First-principles data

We ran an optimally tuned hybrid (PBE-based, with a spin-orbit correction) on β-CsPbBr₃ and found that its calculated excess of the least direct gap over the band gap, by the optimally tuned hybrid is 0.00 eV.
We ran an optimally tuned hybrid (PBE-based, with a spin-orbit correction) on Ba₄O(IO₆)(OH) in Amm2, orthorhombic and found that its calculated excess of the least direct gap over the band gap, by the optimally tuned hybrid is 0.18 eV.
When Cd₃AsI₃ in Cm, monoclinic (permittivity: PBEsol) is calculated with an optimally tuned hybrid (PBE-based, from PBEsol's permittivity, with a spin-orbit correction), the calculated excess of the least direct gap over the band gap, by the optimally tuned hybrid is 0.00 eV.
We ran an optimally tuned hybrid (PBE-based, with a spin-orbit correction) on otavite (CdCO3) in R-3c and found that its calculated excess of the least direct gap over the band gap, by the optimally tuned hybrid is 0.85 eV.
When Te₂SO₇ in Pmn2₁, orthorhombic is calculated with an optimally tuned hybrid (PBE-based, with a spin-orbit correction), the calculated excess of the least direct gap over the band gap, by the optimally tuned hybrid is 0.06 eV.
We ran an optimally tuned hybrid (PBE-based) on alpha-BeSO₄ and found that its calculated excess of the least direct gap over the band gap, by the optimally tuned hybrid is 0.22 eV, its tuned share of exact exchange at short range is 38.5 % and its spread of the Wannier function that it's tuned on is 1.32 Å².
We ran an optimally tuned hybrid (PBE-based, with a spin-orbit correction) on ZrICl in C2/m and found that its calculated excess of the least direct gap over the band gap, by the optimally tuned hybrid is 0.00 eV.
When SnO in P2₁3, cubic is calculated with an optimally tuned hybrid (PBE-based, with a spin-orbit correction), the calculated excess of the least direct gap over the band gap, by the optimally tuned hybrid is 0.00 eV.
We ran an optimally tuned hybrid (PBE-based) on portlandite Ca(OH)₂ and found that its calculated excess of the least direct gap over the band gap, by the optimally tuned hybrid is 0.00 eV, its tuned share of exact exchange at short range is 37.6 % and its spread of the Wannier function that it's tuned on is 1.11 Å².
When LaThPN₄ in P2₁/m, monoclinic is calculated with an optimally tuned hybrid (PBE-based, with a spin-orbit correction), the calculated excess of the least direct gap over the band gap, by the optimally tuned hybrid is 0.13 eV.